{"formula": "SiGe", "sg": "Pmma", "xc": "DFT-PBE", "formation enthalpy [eV per atom]": 0.0}
{"formula": "InSn", "sg": "P4/mmm", "xc": "RPBE", "remark": "doubtful: it includes the strain energy of another functional's geometry", "ΔH_mix from the I4/mmm end members In and Sn [meV atom⁻¹]": 2.603}
{"formula": "BaTiF6", "sg": "R-3m", "xc": "DFT-PBEsol", "min. optical phonon freq. at Γ (imag. as negative) [cm^-1]": -25.42}
{"formula": "MgZnSSe", "sg": "P3m1, trigonal", "case": "-1% (0001) biaxial strain", "xc": "DFT (LDA)", "strain energy [meV atom⁻¹]": 1.641, "⟨σ_∥⟩ (tension positive) [GPa]": -1.175}